DFT results

| Formula | Space group | Functional | Result |
|---|---|---|---|
| Rb4Mg3F10 | I4/mmm, no. 139 | r2SCAN shifted to the HSE06 gap | refractive index at long wavelengths 1.45; electronic permittivity 2.09; refractive index at 589 nm 1.45; birefringence at long wavelengths 0.000; birefringence at 589 nm 0.000; Abbe number 120 |
| Eu4P2I3 | P-3m1 | r2SCAN+rVV10 | site moments (P) -0.14 μB |
| MgMn2Pd5 | I4/mmm, no. 139 | DFT-r2SCAN | nearest neighbours (Mn–Pd) 2.66 Å; nearest neighbours (Mg–Pd) 2.79 Å; nearest neighbours (Pd–Pd) 2.79 Å |
| Zr4CS | C2/m, no. 12 | DFT-r2SCAN | unscreened plasma energy of free electrons 2.69 eV; least unscreened plasma energy over polarisations 2.48 eV; lowest plasmon 18.01 eV; sunlight absorbed by an opaque piece 48 %; daylight through a 10 nm film 28 %; width of hyperbolic range 0.00 eV |
| NiRu2 | C2/c | DFT-r2SCAN | states at the Fermi level 1.01 per eV per atom |
| La2NbN3 | C2/c | DFT-HSE06 | theoretical band gap 0.00 eV |
| Cs3AmO2Cl4 | C2/c, no. 15 | r2SCAN+rVV10 | net magnetic moment 0.40 μB/atom |
| ScMnSn | P-62m | DFT-r2SCAN | theoretical band gap 0.00 eV |
| Zr4AgC3 | P6_3/mmc, no. 194 | DFT-r2SCAN | colour CIELAB (L*) 72; colour CIELAB (a*) 0.00; colour CIELAB (b*) 2; colour CIELAB (C*) 2 |
| Bi2O3 | P4_2/nmc, no. 137 | DFT-r2SCAN | mean Bader basin volume (Bi) 20.8 Å³; mean Bader basin volume (O) 14.6 Å³ |
| Cs3SbS3 | P2_13, no. 198 | DFT-HSE06 | theoretical band gap 3.53 eV |
| KAmNb4O12 | Amm2, no. 38 | DFT-r2SCAN | electron mass (along a) 5.1 m_e; electron mass (along c) 20 m_e; electron mass (along b) 21 m_e |
| Ca3Zn3Al8 | Immm, no. 71 | DFT-r2SCAN | wavelength (dip in reflectance) 700 nm; reflectance (dip in reflectance) 59 % |
| Sc2MnAg | P4/mmm, no. 123 | DFT-r2SCAN | plasma frequency 4.85 eV; rms Fermi velocity 4.53 ×10⁵ m/s; resistivity times mean free path 10.7 ×10⁻¹⁶ Ω m²; lowest plasma frequency 4.63 eV; highest plasma frequency 4.95 eV; resistivity times mean free path along best axis 10.2 ×10⁻¹⁶ Ω m² |
| Ba2SrSb2 | P-3m1, no. 164 | r2SCAN+rVV10 | electron density of states mass 0.63 m_e; effective density of conduction states at 300 K 1.2e+19 per cm³; distance to the next conduction band 1.09 eV; hole mass 0.40 m_e; hole density of states mass 0.57 m_e; effective density of valence states at 300 K 1.1e+19 per cm³ |
| SrGaAl3 | I4mm, no. 107 | DFT-r2SCAN | bulk modulus 59 GPa |
| Tl3In3VBr8 | R-3m, no. 166 | r2SCAN+U+rVV10 | mean electron effective mass 0.30 m_e |
| Ag3Cr2TiSe6 | C2/m, no. 12 | DFT-r2SCAN | volume 22.9 Å³/atom |
| Ba2Pd4SnAs3 | P-4m2, no. 115 | DFT-r2SCAN | width of hyperbolic range 0.00 eV; mean interband ε2 from 800 to 2500 nm 30 |
| CrNiAl2 | P4/mmm, no. 123 | DFT-r2SCAN | interband ε2 (3 eV) 14; interband ε2 (5 eV) 10 |
| Sc4MgAg3 | Pmmm, no. 47 | DFT-r2SCAN | nearest neighbours (Sc–Ag) 2.91 Å; nearest neighbours (Sc–Mg) 2.99 Å |
| Ba2Bi2Si4O13 | C2/c, no. 15 | DFT-r2SCAN | field gradient Vzz (Ba) -12.3 ×10²¹ V/m²; field gradient's asymmetry (Ba) 0.78; quadrupole coupling size (Ba) 70.4 MHz; highest NQR line (Ba) 38.6 MHz; field gradient Vzz (Bi) -25.4 ×10²¹ V/m²; field gradient's asymmetry (Bi) 0.44 |
| CaCO3 | P2_1, no. 4 | DFT-HSE06 | theoretical least direct gap 7.03 eV; theoretical band gap with spin-orbit coupling 6.95 eV |
| TlAsCl4 | P21/c | r2SCAN+rVV10 | nearest neighbours (As–Cl) 2.20 Å; nearest neighbours (Tl–Cl) 3.08 Å |
| FrVCl3 | P6_3/mmc, no. 194 | r2SCAN+U+rVV10 | mean Bader basin volume (Fr) 40.1 Å³; mean Bader basin volume (V) 11.0 Å³; mean Bader basin volume (Cl) 29.2 Å³ |
| K2CrF6 | P63mc | r2SCAN+U | magnetisation 0.18 T |
| Na2PdSeS | Cmc2_1, no. 36 | DFT-HSE06 | theoretical band gap 1.79 eV |
| SrNbVO6 | P3, no. 143 | DFT-HSE06 | theoretical band gap 4.39 eV |
| Rh6CuIn5 | Cmmm, no. 65 | DFT-r2SCAN | nearest neighbours (Rh–In) 2.68 Å; nearest neighbours (Rh–Cu) 2.71 Å |
| Hf4AuAlC2 | P-6m2, no. 187 | DFT-r2SCAN | nearest neighbours (Hf–C) 2.27 Å; nearest neighbours (Hf–Au) 2.93 Å; nearest neighbours (Hf–Al) 2.99 Å |
| Y16Mg3Ni4Al | R3m, no. 160 | DFT-r2SCAN | magnetisation 0.026 T; spin polarisation at Fermi level -11 % |
| Ta2NbPd8 | C2/m | DFT-r2SCAN | quadrupole coupling size (Nb) 22.9 MHz; highest NQR line (Nb) 3.77 MHz |